DFT results

MgRuO4 [P2/c, monoclinic] (u: 1.9, j: 0.29, bands: r2scan, kelvin: 600) was studied in r2SCAN+DMFT on the frontier bands at 600 K with U = 1.9 eV and J = 0.29 eV, paramagnetic, where its paramagnet's lasting local moment along one axis by DMFT on the frontier bands equals 1.9 μB.